{"compound": "a 5-layer stack of WS2 in AbA BcB CbC BaB AcA stacking", "system": "sites lettered from the bottom, anions in capitals", "method": "optB86b-vdW", "remark": "not checked against measurements; this method probably binds layers somewhat too strongly", "areal binding energy per interlayer interface [meV/Å²]": 25.18}
{"compound": "6-layer WSe2 stacked AbA BcB AbA BcB CaC AbA from bottom to top", "system": "sites lettered from the bottom, anions in capitals", "method": "rev-vdW-DF2", "remark": "not checked against measurements; sensitive to the choice of valence shells", "areal binding energy per interlayer interface [meV/Å²]": 22.49}